Calculated properties

With SevenNet-l3i5 (machine-learned potential), we obtain for TiTaRuAl5 (P4/mmm) a C11 of 130.0 GPa, a C12 of 134.2 GPa, a C13 of 97.99 GPa, a C33 of 146.9 GPa and a C44 of 25.79 GPa. With PET-OMAD-S (machine-learned potential), we obtain for KGeH3 (potassium germyl) (R3m) a C11 of 11.26 GPa, a C12 of 11.06 GPa, a C13 of 7.55 GPa, a C33 of 36.86 GPa and a C44 of 4.00 GPa.